Calculated properties

Compound & Case & Method & Remark & Mean cation Bader charge in cation plane 1 [e] & Mean cation Bader charge in cation plane 2 [e] & Mean cation Bader charge in cation plane 3 [e] & Mean cation Bader charge in cation plane 4 [e] & Mean cation Bader charge in cation plane 5 [e] & Mean cation Bader charge in cation plane 6 [e] \\
\hline
short-circuited Pt(111)/wurtzite Al$_{0.67}$Sc$_{0.33}$N(0001)/Pt(111) capacitor & 8 cation planes thick, ordered alloy with zigzag chains of the rarer cation, fcc Pt strained to fit the film, single domain, with 1 N added for each outermost cation at its top interface, polarized toward the top interface, planes counted from the interface that the polarization points away from & r²SCAN+rVV10 & not checked against measurements & 2.23 & 2.23 & 2.23 & 2.23 & 2.23 & 2.23 \\